| compound | system | functional | remark | vacancy-hop activation energy relative to W self-diffusion (migration barrier difference minus binding energy) [eV] |
|---|---|---|---|---|
| Au on W's site in amorphous Ni55W45 | mean over sites | PBEsol on r2SCAN geometries | the same calculation in r2SCAN missed its lab check; a learned potential made the glass; only 1 site gave a value; sites were chosen for an easy hop of the host's atom | -0.82 |
| amorphous Ni55W45 with one W atom replaced by Nb | average over sites | RPBE on r2SCAN geometries | the same calculation in r2SCAN missed its lab check; a learned potential made the glass; only 1 site gave a value; sites were chosen for an easy hop of the host's atom | -0.37 |